DFT results

According to r²SCAN+rVV10, Ba2Zr3S8 (space group C2/m) has a volume of 27.4 Å³ per atom.
At the r²SCAN+rVV10 level, Rb2P3 (space group Fmmm) shows a bulk modulus of 20 GPa.
At the r²SCAN+rVV10 level, CsTlIn2I8 (space group R-3) shows an electrons per atom (filled shells, Cs 5p) of 6.0, a band centre from the valence band top (filled shells, Cs 5p) of -7.48 eV, an electrons per atom (filled shells, Tl 6s) of 2.0, a band centre from the valence band top (filled shells, Tl 6s) of -3.71 eV, an electrons per atom (filled shells, Tl 6p) of 0.9 and an electrons per atom (filled shells, In 5s) of 1.0.
According to DFT-r2SCAN, Li4TiOsO6 (space group C2) has an electron mass (at 6° from [101]) of 14 m_e, an electron mass (along b) of 15 m_e and an electron mass (at 5° from [10−1]) of 28 m_e.